Computed values

Sr$_2$PdZrO$_6$ (P2$_1$/c, monoclinic), electrons as charge carriers by r²SCAN + SOC → maximum power factor divided by relaxation time at 300 K 36 ×10¹⁰ W/(m K² s), maximum power factor divided by relaxation time at 600 K 66 ×10¹⁰ W/(m K² s), maximum power factor divided by relaxation time at 900 K 90 ×10¹⁰ W/(m K² s)
Pt$_4$SeS$_3$ (P-4m2, tetragonal), valence-band holes by HSE06 + SOC → peak relaxation-time-normalized power factor at 300 K with S at least 100 μV K⁻¹ in absolute value 23 ×10¹⁰ W/(m K² s)
Ru$_3$Al$_2$Si$_3$ (P-1, triclinic), valence-band holes by r²SCAN + SOC (remark: The undoped crystal's own electrons and holes change the coefficient by 10 μV/K or more up to 10¹⁸ per cm³ at 300 K, up to 10¹⁹ at 600 K and up to 10²⁰ at 900 K, and the second set's often at heavier doping and lower temperature too. Those values hang on the gap, and on giving electrons and holes the same relaxation time. HSE06 gives these bands a gap of 0.60 eV) → maximum power factor divided by relaxation time at 300 K 5.2 ×10¹⁰ W/(m K² s), maximum power factor divided by relaxation time at 600 K 17 ×10¹⁰ W/(m K² s), maximum power factor divided by relaxation time at 900 K 28 ×10¹⁰ W/(m K² s)
Bi$_2$Te$_2$Se (P2$_1$/m, monoclinic), electrons as charge carriers by r²SCAN + SOC (remark: The undoped crystal's own electrons and holes change the coefficient by 10 μV/K or more up to 10¹⁹ per cm³ at 300 K, up to 10²⁰ at 600 K and up to 10²⁰ at 900 K, and the second set's often at heavier doping and lower temperature too. Those values hang on the gap, and on giving electrons and holes the same relaxation time. r2SCAN usually makes a gap too narrow. HSE06 gives these bands a gap of 0.17 eV) → maximum power factor divided by relaxation time at 300 K 25 ×10¹⁰ W/(m K² s), maximum power factor divided by relaxation time at 600 K 46 ×10¹⁰ W/(m K² s), maximum power factor divided by relaxation time at 900 K 56 ×10¹⁰ W/(m K² s)
stannite-type Cu$_2$ZnSiTe$_4$, valence-band holes by r²SCAN + SOC (remark: The undoped crystal's own electrons and holes change the coefficient by 10 μV/K or more up to 10¹⁹ per cm³ at 600 K and up to 10¹⁹ at 900 K, and the second set's often at heavier doping and lower temperature too. Those values, of which some even have their sign reversed, hang on the gap, and on giving electrons and holes the same relaxation time. r2SCAN usually makes a gap too narrow. HSE06 gives these bands a gap of 0.84 eV) → peak relaxation-time-normalized power factor at 300 K with S at least 100 μV K⁻¹ in absolute value 5.2 ×10¹⁰ W/(m K² s), peak relaxation-time-normalized power factor at 600 K with S at least 100 μV K⁻¹ in absolute value 18 ×10¹⁰ W/(m K² s)
potassium metatitanate (Cmcm, orthorhombic), electrons as charge carriers by HSE06 + SOC → maximum power factor divided by relaxation time at 300 K 7.5 ×10¹⁰ W/(m K² s), maximum power factor divided by relaxation time at 600 K 18 ×10¹⁰ W/(m K² s), maximum power factor divided by relaxation time at 900 K 24 ×10¹⁰ W/(m K² s)
Rb$_2$LaNb$_2$O$_7$Cl (P4/mmm, tetragonal), electrons as charge carriers by r²SCAN + SOC → maximum power factor divided by relaxation time at 300 K 7.0 ×10¹⁰ W/(m K² s), maximum power factor divided by relaxation time at 600 K 15 ×10¹⁰ W/(m K² s), maximum power factor divided by relaxation time at 900 K 21 ×10¹⁰ W/(m K² s)
Ba$_4$Hf$_3$O$_{10}$ (I4/mmm, tetragonal), valence-band holes by HSE06 + SOC → maximum power factor divided by relaxation time at 300 K 25 ×10¹⁰ W/(m K² s), maximum power factor divided by relaxation time at 600 K 37 ×10¹⁰ W/(m K² s), maximum power factor divided by relaxation time at 900 K 43 ×10¹⁰ W/(m K² s)
chalcopyrite zinc silicon arsenide, valence-band holes by r²SCAN + SOC → maximum power factor divided by relaxation time at 300 K 9.5 ×10¹⁰ W/(m K² s), maximum power factor divided by relaxation time at 600 K 34 ×10¹⁰ W/(m K² s), maximum power factor divided by relaxation time at 900 K 65 ×10¹⁰ W/(m K² s)
BaCaAl$_4$O$_8$ (P-31m, trigonal), valence-band holes by HSE06 + SOC → maximum power factor divided by relaxation time at 300 K 13 ×10¹⁰ W/(m K² s), maximum power factor divided by relaxation time at 600 K 21 ×10¹⁰ W/(m K² s), maximum power factor divided by relaxation time at 900 K 22 ×10¹⁰ W/(m K² s)
CuCdGaS$_3$ (Cm, monoclinic), valence-band holes by HSE06 + SOC → maximum power factor divided by relaxation time at 300 K 12 ×10¹⁰ W/(m K² s), maximum power factor divided by relaxation time at 600 K 23 ×10¹⁰ W/(m K² s), maximum power factor divided by relaxation time at 900 K 33 ×10¹⁰ W/(m K² s)
Rh₃DyC (Pm3̄m), electrons in the conduction band by r²SCAN + SOC (remark: The undoped crystal's own electrons and holes change the coefficient by 10 μV/K or more up to 10²¹ per cm³ at 300 K, up to 10²¹ at 600 K and up to 10²¹ at 900 K, and the second set's often at heavier doping and lower temperature too. Those values hang on the overlap, and on giving electrons and holes the same relaxation time. r2SCAN can close a real gap. In the DFT code and without spin-orbit coupling, HSE06 gives these bands no gap) → maximum power factor divided by relaxation time at 300 K 1.2 ×10¹⁰ W/(m K² s), maximum power factor divided by relaxation time at 600 K 4.5 ×10¹⁰ W/(m K² s), maximum power factor divided by relaxation time at 900 K 7.4 ×10¹⁰ W/(m K² s)